| compound | space group | theory | result |
|---|---|---|---|
| CeNiSb2 | No. 11 | r²SCAN | nickel electric field gradient (Vzz) 1.14 ×10²¹ V/m²; EFG asymmetry parameter η at the Ni site 0.37; modulus of the nickel nuclear quadrupole coupling e²Qq/h 4.46 MHz; highest-frequency Ni NQR line 2.28 MHz |
| CuO6Se2Tl2 | No. 12 | r²SCAN+U+rVV10 | thallium electric field gradient (Vzz) -17.7 ×10²¹ V/m²; EFG asymmetry parameter η at the Tl site 0.16; copper electric field gradient (Vzz) -6.37 ×10²¹ V/m²; EFG asymmetry parameter η at the Cu site 0.02; modulus of the copper nuclear quadrupole coupling e²Qq/h 33.9 MHz; highest-frequency Cu NQR line 16.9 MHz |
| BBiO3 | No. 13 | r²SCAN | bismuth electric field gradient (Vzz) 13.8 ×10²¹ V/m²; EFG asymmetry parameter η at the Bi site 0.48; modulus of the bismuth nuclear quadrupole coupling e²Qq/h 141 MHz; highest-frequency Bi NQR line 23.0 MHz; boron electric field gradient (Vzz) 3.09 ×10²¹ V/m²; EFG asymmetry parameter η at the B site 0.20 |
| NbGa2Al | I-4m2 | r²SCAN | niobium electric field gradient (Vzz) -7.89 ×10²¹ V/m²; EFG asymmetry parameter η at the Nb site 0.00; modulus of the niobium nuclear quadrupole coupling e²Qq/h 61.1 MHz; highest-frequency Nb NQR line 10.2 MHz; aluminum electric field gradient (Vzz) -1.17 ×10²¹ V/m²; EFG asymmetry parameter η at the Al site 0.00 |
| Zr4AlC2S | P-6m2 | r²SCAN | aluminum electric field gradient (Vzz) -5.39 ×10²¹ V/m²; EFG asymmetry parameter η at the Al site 0.00; modulus of the aluminum nuclear quadrupole coupling e²Qq/h 19.1 MHz; highest-frequency Al NQR line 5.73 MHz; carbon electric field gradient (Vzz) 0.31 ×10²¹ V/m²; EFG asymmetry parameter η at the C site 0.00 |
| K2LiSbBr6 | R-3 | r²SCAN+rVV10 | bromine electric field gradient (Vzz) 24.3 ×10²¹ V/m²; EFG asymmetry parameter η at the Br site 0.02; modulus of the bromine nuclear quadrupole coupling e²Qq/h 181 MHz; highest-frequency Br NQR line 90.6 MHz |
| Ac2Cs2HfS6 | No. 12 | r²SCAN+rVV10 | hafnium electric field gradient (Vzz) -2.62 ×10²¹ V/m²; EFG asymmetry parameter η at the Hf site 0.14; modulus of the hafnium nuclear quadrupole coupling e²Qq/h 213 MHz; highest-frequency Hf NQR line 45.7 MHz |
| Ag8Al2Zn3 | No. 12 | r²SCAN | aluminum electric field gradient (Vzz) 1.37 ×10²¹ V/m²; EFG asymmetry parameter η at the Al site 0.74; modulus of the aluminum nuclear quadrupole coupling e²Qq/h 4.85 MHz; highest-frequency Al NQR line 1.34 MHz |
| Ni3Y2 | No. 43 | r²SCAN | yttrium electric field gradient (Vzz) 5.63 ×10²¹ V/m²; EFG asymmetry parameter η at the Y site 0.67 |
| RaScF5 | Cmcm | r²SCAN | radium electric field gradient (Vzz) -22.5 ×10²¹ V/m²; EFG asymmetry parameter η at the Ra site 0.34; scandium electric field gradient (Vzz) 5.32 ×10²¹ V/m²; EFG asymmetry parameter η at the Sc site 0.55; modulus of the scandium nuclear quadrupole coupling e²Qq/h 28.3 MHz; highest-frequency Sc NQR line 5.87 MHz |
| F12PbTl2V3 | No. 12 | r²SCAN+U | thallium electric field gradient (Vzz) -9.86 ×10²¹ V/m²; EFG asymmetry parameter η at the Tl site 0.20; lead electric field gradient (Vzz) -15.2 ×10²¹ V/m²; EFG asymmetry parameter η at the Pb site 0.97 |
| B2Fe5Hf2W | No. 127 | r²SCAN | hafnium electric field gradient (Vzz) -9.14 ×10²¹ V/m²; EFG asymmetry parameter η at the Hf site 0.72; modulus of the hafnium nuclear quadrupole coupling e²Qq/h 745 MHz; highest-frequency Hf NQR line 151 MHz; tungsten electric field gradient (Vzz) -5.85 ×10²¹ V/m²; EFG asymmetry parameter η at the W site 0.00 |
| Mg2O8SnTa2 | No. 15 | r²SCAN | tantalum electric field gradient (Vzz) 22.2 ×10²¹ V/m²; EFG asymmetry parameter η at the Ta site 0.67; modulus of the tantalum nuclear quadrupole coupling e²Qq/h 1704 MHz; highest-frequency Ta NQR line 348 MHz |
| Cr3Pt12V | No. 123 | r²SCAN | vanadium electric field gradient (Vzz) -1.48 ×10²¹ V/m²; EFG asymmetry parameter η at the V site 0.00; modulus of the vanadium nuclear quadrupole coupling e²Qq/h 1.86 MHz; highest-frequency V NQR line 0.398 MHz |
| Co5FeIn4 | No. 123 | r²SCAN | iron electric field gradient (Vzz) 0.63 ×10²¹ V/m²; EFG asymmetry parameter η at the Fe site 0.00 |
| Ni3RuY2 | No. 166 | r²SCAN | ruthenium electric field gradient (Vzz) -7.13 ×10²¹ V/m²; EFG asymmetry parameter η at the Ru site 0.00; modulus of the ruthenium nuclear quadrupole coupling e²Qq/h 79.3 MHz; highest-frequency Ru NQR line 23.8 MHz |
| C2GaSiV4 | No. 187 | r²SCAN | gallium electric field gradient (Vzz) -12.4 ×10²¹ V/m²; EFG asymmetry parameter η at the Ga site 0.00; modulus of the gallium nuclear quadrupole coupling e²Qq/h 51.5 MHz; highest-frequency Ga NQR line 25.7 MHz; silicon electric field gradient (Vzz) -6.98 ×10²¹ V/m²; EFG asymmetry parameter η at the Si site 0.00 |
| AlCaZn11 | No. 12 | r²SCAN | calcium electric field gradient (Vzz) 0.42 ×10²¹ V/m²; EFG asymmetry parameter η at the Ca site 0.17; modulus of the calcium nuclear quadrupole coupling e²Qq/h 0.412 MHz; highest-frequency Ca NQR line 0.088 MHz; aluminum electric field gradient (Vzz) -0.46 ×10²¹ V/m²; EFG asymmetry parameter η at the Al site 0.90 |
| InMoO4 | C2/c | r²SCAN+U | indium electric field gradient (Vzz) -7.12 ×10²¹ V/m²; EFG asymmetry parameter η at the In site 0.64; modulus of the indium nuclear quadrupole coupling e²Qq/h 133 MHz; highest-frequency In NQR line 21.4 MHz; molybdenum electric field gradient (Vzz) -3.22 ×10²¹ V/m²; EFG asymmetry parameter η at the Mo site 0.50 |
| Al2FeO8Te | No. 65 | r²SCAN+U | iron electric field gradient (Vzz) 10.8 ×10²¹ V/m²; EFG asymmetry parameter η at the Fe site 0.36; aluminum electric field gradient (Vzz) 1.60 ×10²¹ V/m²; EFG asymmetry parameter η at the Al site 0.62; modulus of the aluminum nuclear quadrupole coupling e²Qq/h 5.68 MHz; highest-frequency Al NQR line 1.60 MHz |
| GdHg3 | No. 194 | r²SCAN | gadolinium electric field gradient (Vzz) 3.38 ×10²¹ V/m²; EFG asymmetry parameter η at the Gd site 0.00; modulus of the gadolinium nuclear quadrupole coupling e²Qq/h 104 MHz; highest-frequency Gd NQR line 51.9 MHz |
| InNiTh | No. 189 | r²SCAN | thorium electric field gradient (Vzz) -17.1 ×10²¹ V/m²; EFG asymmetry parameter η at the Th site 0.90; modulus of the thorium nuclear quadrupole coupling e²Qq/h 1288 MHz; highest-frequency Th NQR line 347 MHz; indium electric field gradient (Vzz) 5.94 ×10²¹ V/m²; EFG asymmetry parameter η at the In site 0.48 |
| Ag3S2Tl | No. 60 | r²SCAN | thallium electric field gradient (Vzz) 7.98 ×10²¹ V/m²; EFG asymmetry parameter η at the Tl site 0.97; sulfur electric field gradient (Vzz) -3.30 ×10²¹ V/m²; EFG asymmetry parameter η at the S site 0.65; modulus of the sulfur nuclear quadrupole coupling e²Qq/h 5.54 MHz; highest-frequency S NQR line 2.96 MHz |
| Al2Y | No. 194 | r²SCAN | yttrium electric field gradient (Vzz) -0.61 ×10²¹ V/m²; EFG asymmetry parameter η at the Y site 0.00 |
| Ca2Ni3PdSb4 | No. 115 | r²SCAN | calcium electric field gradient (Vzz) 0.47 ×10²¹ V/m²; EFG asymmetry parameter η at the Ca site 0.11; modulus of the calcium nuclear quadrupole coupling e²Qq/h 0.462 MHz; highest-frequency Ca NQR line 0.099 MHz; palladium electric field gradient (Vzz) 0.57 ×10²¹ V/m²; EFG asymmetry parameter η at the Pd site 0.00 |
| Ga3Ir4La2Sc | No. 115 | r²SCAN | lanthanum electric field gradient (Vzz) -2.98 ×10²¹ V/m²; EFG asymmetry parameter η at the La site 0.19; modulus of the lanthanum nuclear quadrupole coupling e²Qq/h 14.8 MHz; highest-frequency La NQR line 3.16 MHz; scandium electric field gradient (Vzz) 1.57 ×10²¹ V/m²; EFG asymmetry parameter η at the Sc site 0.00 |
| Au3BaIn3 | No. 59 | r²SCAN | barium electric field gradient (Vzz) -1.76 ×10²¹ V/m²; EFG asymmetry parameter η at the Ba site 0.23; modulus of the barium nuclear quadrupole coupling e²Qq/h 10.0 MHz; highest-frequency Ba NQR line 5.06 MHz |
| CaLa5Se8 | I-4 | r²SCAN+rVV10 | calcium electric field gradient (Vzz) 1.89 ×10²¹ V/m²; EFG asymmetry parameter η at the Ca site 0.00; modulus of the calcium nuclear quadrupole coupling e²Qq/h 1.87 MHz; highest-frequency Ca NQR line 0.401 MHz |
| NaCl2F8 | C2/c | r²SCAN | sodium electric field gradient (Vzz) 0.36 ×10²¹ V/m²; EFG asymmetry parameter η at the Na site 0.04; modulus of the sodium nuclear quadrupole coupling e²Qq/h 0.901 MHz; highest-frequency Na NQR line 0.451 MHz; chlorine electric field gradient (Vzz) -57.2 ×10²¹ V/m²; EFG asymmetry parameter η at the Cl site 0.04 |
| Na6InSn2 | R-3m | r²SCAN | indium electric field gradient (Vzz) -15.0 ×10²¹ V/m²; EFG asymmetry parameter η at the In site 0.00; modulus of the indium nuclear quadrupole coupling e²Qq/h 280 MHz; highest-frequency In NQR line 46.7 MHz; tin electric field gradient (Vzz) 13.9 ×10²¹ V/m²; EFG asymmetry parameter η at the Sn site 0.00 |
| Al2Cu5Ni | No. 123 | r²SCAN | nickel electric field gradient (Vzz) -4.64 ×10²¹ V/m²; EFG asymmetry parameter η at the Ni site 0.00; modulus of the nickel nuclear quadrupole coupling e²Qq/h 18.2 MHz; highest-frequency Ni NQR line 9.09 MHz |
| Ba2PdRh | No. 11 | r²SCAN | rhodium electric field gradient (Vzz) -6.34 ×10²¹ V/m²; EFG asymmetry parameter η at the Rh site 0.11; palladium electric field gradient (Vzz) -8.25 ×10²¹ V/m²; EFG asymmetry parameter η at the Pd site 0.16; modulus of the palladium nuclear quadrupole coupling e²Qq/h 132 MHz; highest-frequency Pd NQR line 39.3 MHz |